We ran DFT (PBEsol) on L10 ZnPd and found that its density of states within about 0.2 eV of the Fermi level is 0.213 states/eV per atom, its mean Fermi velocity is 10.86 10⁵ m/s, its Drude plasma energy (mean over directions) is 7.269 eV, its Drude plasma energy (in the basal plane) is 6.239 eV, its Drude plasma energy (along c) is 8.983 eV and its resistivity times mean free path, ρλ (mean over directions) is 10.91 10⁻¹⁶ Ω m².
We ran optB88-vdW on ZrS (zirconium monosulfide) in #187 (lattice fixed to that of TiS) and found that its lowest optical phonon at the zone centre (negative if imaginary) is 419.1 cm⁻¹.
We ran SevenNet-0 (machine-learned potential) on TaHfC2 in P-3m1 and found that its volume is 12.3 Å³/atom.
When RuWTaC in #187 is calculated with PET-MAD-S 1.6 (machine-learned potential), the lowest optical phonon at the zone centre (negative if imaginary) is 42.78 cm⁻¹.
We ran optB88-vdW on B3N2P in #119 (biaxially strained by +2% in the (100) plane, cell otherwise fixed) and found that its computed band gap is 1.39 eV.
When pyrite-type RhSe2 in Pa-3 (on the lattice of OsSe2) is calculated with DFT (PBEsol), the computed band gap is 0.00 eV. In experiments on unstrained RhSe2 (phase not stated), the optical gap is 0.6 eV (298 K).
We ran DFT (PBEsol) on Ti4CN3 in #221 and found that its density of states within about 0.4 eV of the Fermi level is 0.354 states/eV per atom, its shear modulus (Hill average) is 204.6 GPa, its Young's modulus (Hill average) is 498.4 GPa, its highest zone-centre vibration of the computed cell is 622.2 cm⁻¹, its energy of mixing from TiC and TiN in the Fm-3m structure is -23.11 meV/atom and its Poisson's ratio (Hill average) is 0.218.
We ran DFT (r2SCAN) on hcp elemental magnesium and found that its resistivity from phonons at 300 K (in the basal plane) is 4.324 μΩ cm, its resistivity from phonons at 300 K (along c) is 3.861 μΩ cm, its electron-phonon coupling constant λ is 0.229 and its electrons' mean free path at 300 K is 26.93 nm. In the lab, it shows a resistivity of 4.5 μΩ cm (hexagonal, single crystal, in the basal plane, 298 K), a resistivity of 3.94 μΩ cm (single crystal, along c, 300 K) and an electron–phonon coupling constant of 0.35 (recommended thermodynamic lambda).